lanthanum orthophosphate [I4_1/a], on the lattice of LaAsO4 by DD-RSH-CAM → calculated band gap 8.43 eV; vs expt.: unstrained LaPO4 (P21/c): band gap 8.7 eV
Mg2LaBiO6 (magnesium lanthanum bismuth oxide) [R-3] by HISS → lowest q = 0 optical phonon frequency ν_opt (minus sign if imaginary) 95.71 1/cm
NaCuHgSnSe4 [I-4], -2.4% biaxial strain in the (110) plane by SCAN0 → calculated band gap 1.52 eV
stannite CuZn2InS4 [I-42m], +0.8% uniaxial strain along [110] by DFT-PBEsol → V/N 20.0 A^3/atom
KIrSe2 (potassium iridium selenide) [P-3m1] by DFT-r2SCAN (remark: without LO-TO splitting) → top zone-centre optical mode 216 1/cm
YGaI4 (yttrium gallium iodide) [C2/m] by DFT-HSE06 → calculated band gap 1.85 eV
GeFBr [C2/m] by r2SCAN+rVV10 → average of the 3 shortest interatomic distances from the F site 2.320 Å
Y-Pd-Al compound YPd2Al [P6_3/mmc], +1.12% shear strain between [11-20] and [1-100] by PET-OMAD-S (machine-learned potential) → lowest q = 0 optical phonon frequency ν_opt (minus sign if imaginary) 77.64 1/cm
InAl2NAs2 [I-4m2], +2% biaxial strain in the (001) plane by DFT-r2SCAN → V/N 19.4 A^3/atom
SnMoS2Se2 [P-6m2] by rVV10 → enthalpy of formation -0.37 eV/atom
Hf-Nb-Au-In compound HfNb3AuIn [P1] by DFT-HSE06 → enthalpy of formation -0.15 eV/atom
Nb2VAu9 [P-3m1] by DFT-r2SCAN (remark: doubtful: two programs disagree under PBEsol) → density of states within about 0.4 eV of the Fermi energy 0.800 states/eV per atom